First-principles data

PW91 gives Pb3Se2Te in #164 ((0001)-plane biaxial strain: +1.5%) a lowest optical phonon frequency at Γ (imaginary shown as negative) of 15.66 1/cm.

r²SCAN+rVV10 predicts that ordered Al0.5Ga0.5N in #156 (-3% biaxial strain in (11-20), no Poisson relaxation) has a lowest optical phonon frequency at Γ (imaginary shown as negative) of 185.7 1/cm.